PBEsol+D3 run on CsF6Rb2Sb (R3, no. 146) finished: energy relative to the composition-weighted average of Rb3SbF6 and Cs3SbF6 in their R3 forms = -0.123 meV per atom